* hexagonal Mg₂Sn (magnesium stannide) (space group P6₃/mmc), on the lattice of Mg2Ga: HSE06 hybrid DFT (remark: doubtful) near-Fermi-level density of states (DOS, window half-width ≈ 0.2 eV) 0.330 states/eV per atom
* orthorhombic ZnZr₃ (space group Pmm2): r²SCAN+SOC (remark: doubtful: the average over energy may be far from the value at the Fermi level itself, and can even change the other way) near-Fermi-level density of states (DOS, window half-width ≈ 0.2 eV) 0.983 states/eV per atom
* orthorhombic LaYAg₂ (space group Amm2): HSE06 hybrid DFT near-Fermi-level density of states (DOS, window half-width ≈ 0.2 eV) 0.779 states/eV per atom, average electron speed at the Fermi level 3.401 10⁵ m/s
* AlB2-type YB2 (space group P6/mmm): HSE06 hybrid DFT near-Fermi-level density of states (DOS, window half-width ≈ 0.2 eV) 0.235 states/eV per atom, average electron speed at the Fermi level 7.400 10⁵ m/s
* hexagonal ScCuSn (space group P6₃mc), on the lattice of ScPtSn: optPBE-vdW near-Fermi-level density of states (DOS, window half-width ≈ 0.2 eV) 0.227 states/eV per atom
* trigonal TiMoS₃Se (space group P3m1), +1.5% uniaxial strain along [11-20]: DFT-LDA near-Fermi-level density of states (DOS, window half-width ≈ 0.2 eV) 0.386 states/eV per atom
* tetragonal ZnTiGa₂ (space group P4/mmm), on the lattice of MgTiGa2: r2SCAN meta-GGA near-Fermi-level density of states (DOS, window half-width ≈ 0.2 eV) 0.298 states/eV per atom, average electron speed at the Fermi level 6.749 10⁵ m/s
* tetragonal CrLi₈ (space group I4/mmm), on the lattice of CrAu8: DFT (PBEsol) near-Fermi-level density of states (DOS, window half-width ≈ 0.2 eV) 0.413 states/eV per atom, spin polarization near the Fermi level -13.99 %, maximum local spin moment 4.166 Bohr magnetons
* NiGe (space group P4/nmm), on the lattice of NiSi: r2SCAN meta-GGA near-Fermi-level density of states (DOS, window half-width ≈ 0.2 eV) 0.260 states/eV per atom, average electron speed at the Fermi level 6.769 10⁵ m/s
* tetragonal Y₂Sc₂CAs₂ (space group I4/mmm): DFT-LDA near-Fermi-level density of states (DOS, window half-width ≈ 0.2 eV) 0.810 states/eV per atom
* orthorhombic MoPt₂ (space group Immm): r2SCAN meta-GGA near-Fermi-level density of states (DOS, window half-width ≈ 0.2 eV) 0.602 states/eV per atom, average electron speed at the Fermi level 5.391 10⁵ m/s
* AlB2-type hafnium diboride (space group P6/mmm), -1.5% uniaxial strain along [11-20]: TM near-Fermi-level density of states (DOS, window half-width ≈ 0.2 eV) 0.091 states/eV per atom, elastic strain energy 4.269 meV atom⁻¹, σ_uniaxial (tensile > 0) -9.421 GPa